Computed values

BiAs3Se6 (P21/m), (010) surface, 3.8 Å film by HSE06 → electron affinity 3.68 eV
NbCoAl (Amm2), neutral Co-on-Nb antisite defect (Co_Nb) (next to 5 Al, 7 Co and 4 Nb), 36-atom supercell by vdW-DF-C09 → density of electronic states g(E) within roughly 0.4 eV on either side of the Fermi level 1.004 states/eV per atom, spin polarization P close to the Fermi level -2.64 %, net μ_spin per cell 0.883 Bohr magnetons, largest local magnetic moment (spin contribution) 0.636 Bohr magnetons
Ti3SiGe2 (P63/mmc) by LDA → density of electronic states g(E) within roughly 0.4 eV on either side of the Fermi level 0.424 states/eV per atom
In2Al (C2/c), (001) surface, 13.3 Å film by PBEsol+D3(BJ) → E_vac − E_F 3.99 eV
Ta4Al5 (I4/mmm) by SevenNet-l3i5 (machine-learned potential) → mean atomic volume 16.6 Å³ per atom
Zn8Se3Te5 (Cm) by LDA (remark: doubtful: it includes the strain energy of another functional's geometry) → E_form -0.48 eV atom⁻¹
In4Al3P6As (P1), neutral In-site vacancy (V_In) (site 1 of 4), 28 atoms per supercell, pure elements as reference by PBEsol (remark: doubtful: it relaxed to a cell whose proportions differ from the given one's by over 8%) → energy of formation 4.09 eV
LaRhAl2, (001)-oriented slab, thickness ≈ 11 Å, indices referred to the ordered cell, In substituted for the outermost Al by PBEsol → E_vac − E_F 3.94 eV